Simulation summary

| formula | system | method | ECN of Sr | d_mean(Sr), bond length [Å] | ECN of Hf | d_mean(Hf), bond length [Å] | ECN of O | d_mean(O), bond length [Å] |
|---|---|---|---|---|---|---|---|---|
| polar orthorhombic (Pca21) HfO2 with Sr on 6.25% of the cation sites and compensating vacancies on 3.12% of the O sites | clamped to the polar phase's (111) plane at 0% biaxial strain, in its own lowest orientation, one quasi-random Hf30Sr2O62 cell | r2SCAN+rVV10 | 6.1 | 2.446 | 6.5 | 2.124 | 3.3 | 2.127 |